H3NO6Sr2 (P-62m)
functional: PBE
magnetization M: 0.0 μB/atom

bismuth oxide fluoride (BiOF) (R-3m)
functional: PBE
magnetization M: 0.0 μB/atom

BeNaP (P63/mmc)
functional: r2SCAN+rVV10
magnetization M: 0.0 μB/atom

CaCuN (Pmmm)
functional: r2SCAN
magnetization M: 0.0 μB/atom

CaO4H4(O2) (C2/m)
functional: r2SCAN
magnetization M: 0.0 μB/atom

Nb4Ru3 (R-3)
functional: PBE
magnetization M: 0.0 μB/atom

LaBiMn2O6 (Pmn21)
functional: PBE
magnetization M: 0.8 μB/atom

K2Ca2CuO2(CO3)2 (Fmmm)
functional: r2SCAN
magnetization M: 0.0 μB/atom

Fe2Mn2RhZn (P4/nmm)
functional: r2SCAN
magnetization M: 0.0 μB/atom

Ti2Fe4Zn (P6/mmm)
functional: r2SCAN
magnetization M: 0.9 μB/atom

LuP2Sm (R-3m)
functional: r2SCAN
remark: 4f moments left out
magnetization M: 0.0 μB/atom

HgSnTe4Tl2 (I-42m)
functional: r2SCAN+rVV10
magnetization M: 0.0 μB/atom